Simulation summary

We ran MACE-MPA-0 (machine-learned potential) on hexagonal Mg2InAlO5 in P63/mmc and found that its Hill-averaged shear modulus GH is 55.84 GPa, its Hill Young's modulus EH is 148.3 GPa, its elastic stiffness coefficient c11 is 217.6 GPa, its elastic stiffness coefficient c12 is 115.7 GPa, its elastic stiffness coefficient c13 is 93.43 GPa and its elastic stiffness coefficient c33 is 257.1 GPa.